Computed values

According to a mean-field microkinetic model on rev-vdW-DF2 (worse than guessing on published processes), thermal atomic layer deposition of iridium on Ir(111) with Ir(EtCp)(CO)₂ as the precursor and N2H4 as the co-reactant (doses: 10 Pa for 2 s then 100 Pa for 10 s, with 5 s purges) (remark: this model missed its lab check; the precursor already loosens a ligand as it lands; the model has no sink for the precursor's carbon, so any that stays limits growth; no growth of Ir, with solid C favoured; that may be false, as this functional puts deposition too far uphill; not yet steady) has a net Ir growth per cycle (100 °C) of 0.12 atoms/nm².